First-principles data

According to DFT (r2SCAN), Ta2V3Mn (space group P63/mmc) has an average volume of tantalum atoms by Bader partitioning of 17.2 Å3, an average volume of vanadium atoms by Bader partitioning of 12.2 Å3 and an average volume of manganese atoms by Bader partitioning of 15.8 Å3.
At the r2SCAN+rVV10 level, silver iodide-IV shows an average volume of silver atoms by Bader partitioning of 21.5 Å3 and an average volume of iodine atoms by Bader partitioning of 40.7 Å3.
According to DFT (r2SCAN), La₂Rh₄IrB₄ (space group Fmmm) has an average volume of lanthanum atoms by Bader partitioning of 19.5 Å3, an average volume of rhodium atoms by Bader partitioning of 16.0 Å3, an average volume of iridium atoms by Bader partitioning of 19.6 Å3 and an average volume of boron atoms by Bader partitioning of 8.6 Å3.
According to DFT (r2SCAN), PdSnSe (space group Pca21) has an average volume of palladium atoms by Bader partitioning of 19.2 Å3, an average volume of tin atoms by Bader partitioning of 20.8 Å3 and an average volume of selenium atoms by Bader partitioning of 23.4 Å3.
At the DFT (r2SCAN) level, TiNbMoCo (space group F4̄3m) shows an average volume of titanium atoms by Bader partitioning of 10.1 Å3, an average volume of niobium atoms by Bader partitioning of 14.9 Å3, an average volume of molybdenum atoms by Bader partitioning of 19.4 Å3 and an average volume of cobalt atoms by Bader partitioning of 15.6 Å3.
According to DFT (r2SCAN), AgPtO₃ (space group R3̄) has an average volume of silver atoms by Bader partitioning of 16.4 Å3, an average volume of platinum atoms by Bader partitioning of 12.2 Å3 and an average volume of oxygen atoms by Bader partitioning of 11.5 Å3.
At the DFT (r2SCAN) level, RhPdGe2 (space group Pmn21) shows an average volume of rhodium atoms by Bader partitioning of 16.9 Å3, an average volume of palladium atoms by Bader partitioning of 16.6 Å3 and an average volume of germanium atoms by Bader partitioning of 14.4 Å3.
At the r2SCAN+rVV10 level, C₇H₄Cl₄FGaO (space group P2₁/m) shows an average volume of gallium atoms by Bader partitioning of 10.5 Å3, an average volume of hydrogen atoms by Bader partitioning of 6.0 Å3, an average volume of carbon atoms by Bader partitioning of 10.5 Å3, an average volume of oxygen atoms by Bader partitioning of 15.2 Å3, an average volume of chlorine atoms by Bader partitioning of 32.8 Å3 and an average volume of fluorine atoms by Bader partitioning of 16.4 Å3.